Calculated properties

| crystal | symmetry | case | theory | result |
|---|---|---|---|---|
| rhombohedral Mo1 Nb3 O6 | #146 | - | DFT (PBEsol) | mean density of states in a window of roughly ±0.2 eV centred on EF 0.658 states/eV per atom |
| BaSrCu3O5 | Amm2 | - | MS1 | mean density of states in a window of roughly ±0.2 eV centred on EF 0.318 states/eV per atom |
| trigonal Ni2 P2 Y1 | #164 | - | WC | mean density of states in a window of roughly ±0.2 eV centred on EF 0.712 states/eV per atom |
| orthorhombic Co1 Ni4 Pd1 | #65 | +2.25% biaxial strain in the (001) plane | r2SCAN+rVV10 | mean density of states in a window of roughly ±0.2 eV centred on EF 1.053 states/eV per atom; degree of spin polarisation around EF -71.12 %; maximum spin magnetic moment on a single atom 2.125 μB |
| orthorhombic Hf1 N2 Ti2 | #71 | - | DFT (LDA) | mean density of states in a window of roughly ±0.2 eV centred on EF 0.383 states/eV per atom |
| trigonal Mo4 W5 | #164 | +4.5% shear strain between [1-100] and [0001] | r2SCAN+rVV10+SOC | mean density of states in a window of roughly ±0.2 eV centred on EF 0.460 states/eV per atom; shear stress σs 7.202 GPa |
| tetragonal Sc2 Si1 | #129 | - | r2SCAN+SOC | mean density of states in a window of roughly ±0.2 eV centred on EF 0.637 states/eV per atom |
| cubic Cu1 Mg1 Ni1 Sn1 | #216 | - | r2SCAN+rVV10 | mean density of states in a window of roughly ±0.2 eV centred on EF 0.281 states/eV per atom; average electron speed at the Fermi level 9.245 10⁵ m/s; direction-averaged Drude plasma frequency 6.543 eV; direction-averaged resistivity scaling figure of merit (ρ0λ) 10.79 10⁻¹⁶ Ω m² |
| cubic Ba2 Sc1 Sr1 | #216 | - | LAK | mean density of states in a window of roughly ±0.2 eV centred on EF 1.485 states/eV per atom; average electron speed at the Fermi level 2.133 10⁵ m/s |
| BaZn3Si | R3m | - | BEEF-vdW | mean density of states in a window of roughly ±0.2 eV centred on EF 0.505 states/eV per atom |
| trigonal C1 Ge1 Si1 Sn1 | #156 | at 10 GPa | MS-B86bl | mean density of states in a window of roughly ±0.2 eV centred on EF 0.033 states/eV per atom |
| CuAl2-type In2Cu | I4/mcm | +1.5% shear strain between [001] and [100] | DFT (PBEsol) | mean density of states in a window of roughly ±0.2 eV centred on EF 0.377 states/eV per atom; energy relative to the unstrained structure 0.223 meV atom⁻¹; shear stress σs 0.310 GPa |